Simulation summary

Q: What does ωB97M-V//ωB97X-D3(BJ) give for the gas-phase dissociative ionization e⁻ + AcOtBu → tBu⁺ + OAc + 2 e⁻ (parent molecule: tert-butyl acetate)?
A: The thermochemical threshold at 0 K is 10.41 eV.

Task: estimate the PBE0-D3(BJ)//ωB97X-D3(BJ) result for the gas-phase dissociative ionization e⁻ + GaMe3(AsH3) → GaMe2(AsH3)⁺ + CH3 + 2 e⁻ (remark: not checked against measurements).
Answer: thermochemical threshold at 0 K 8.39 eV

Q: What does ωB97M-V//ωB97X-D3(BJ) give for the gas-phase dissociative electron attachment e⁻ + AlMe2(OiPr) → AlMe(OiPr) + CH3⁻ (remark: not checked against measurements)?
A: The thermochemical threshold at 0 K is 3.58 eV.

Task: estimate the r2SCAN-D4//ωB97X-D3(BJ) result for the gas-phase ion-pair formation e⁻ + TiCpF → TiF⁺ + Cp⁻ + e⁻ (remark: not checked against measurements).
Answer: thermochemical threshold at 0 K 9.73 eV

Task: estimate the CCSD(T)//ωB97X-D3(BJ) result for the gas-phase dissociative electron attachment e⁻ + Te(NMe2)(OH) → Te(OH) + NMe2⁻ (remark: not checked against measurements).
Answer: thermochemical threshold at 0 K 1.53 eV

Task: estimate the B2GP-PLYP-D3(BJ)//ωB97X-D3(BJ) result for the electron-induced heterolytic dissociation Mo(CO)2(NH3) → Mo(CO)(NH3)⁻ + CO⁺ in the gas phase (remark: not checked against measurements; the double hybrid and the other functionals disagree; a ground state's spin is unsure).
Answer: thermochemical threshold at 0 K 15.97 eV

Task: estimate the r2SCAN-D4//ωB97X-D3(BJ) result for the gas-phase dissociative ionization e⁻ + AlMeCl → AlCl⁺ + CH3 + 2 e⁻ (remark: not checked against measurements).
Answer: thermochemical threshold at 0 K 10.57 eV

Task: estimate the B2GP-PLYP-D3(BJ)//ωB97X-D3(BJ) result for electron attachment to an isolated ZnCl(O2CH) molecule with dissociation into neutral ZnCl and the O2CH⁻ anion (remark: not checked against measurements).
Answer: thermochemical threshold at 0 K 0.92 eV

Task: estimate the B2GP-PLYP-D3(BJ)//ωB97X-D3(BJ) result for the gas-phase dissociative ionization e⁻ + Mo(NtBu)Br2 → MoBr2 + NtBu⁺ (rearranged) + 2 e⁻ (remark: not checked against measurements).
Answer: thermochemical threshold at 0 K 11.32 eV

Task: estimate the ωB97M-V//ωB97X-D3(BJ) result for the appearance of O⁺ from gaseous H2NO under electron impact (co-products: NH2 + 2 e⁻) (remark: not checked against measurements; unsure, as CCSD(T) disagrees).
Answer: thermochemical threshold at 0 K 17.70 eV

Task: estimate the CCSD(T)//ωB97X-D3(BJ) result for Cl⁻ production by DEA to gas-phase CoCl2(OH2) with CoCl(OH2) as the neutral fragment (remark: not checked against measurements).
Answer: thermochemical threshold at 0 K 0.28 eV

Q: What does PBE0-D3(BJ)//ωB97X-D3(BJ) give for the gas-phase ion-pair formation e⁻ + InHBr → InBr⁺ + H⁻ + e⁻ (remark: not checked against measurements)?
A: The thermochemical threshold at 0 K is 9.37 eV.